First-principles data

| formula | space group | system | method | calculated VBM–CBM gap [eV] | measured |
|---|---|---|---|---|---|
| pyrite-type SnO2 | Pa-3 | - | r2SCAN meta-GGA | 1.6 | SnO2 (rutile, P42/mnm): band gap 3.62 eV (298 K) |
| Nb2As2P | Cm | on the lattice of Mo2As2P | AM05 | 0.0 | - |